MS-PBEl run on tetragonal AlNiFe₂C (space group No. 123) finished: magnetic moment = 0.45 μB/atom